Crystal; Case; Method; Shortest Cl-Hf bond distance [Å]; Longest Cl–Hf bond [Å]
chlorinated monoclinic HfO2(-111), with 2.3 terminal Cl and 6.9 bridging Cl per nm²; "surface Cl atom (bonded to 3 Hf; 1.0 Å below the surface's top heavy atom; one of 3 alike)"; r2SCAN+rVV10; 2.50; 2.73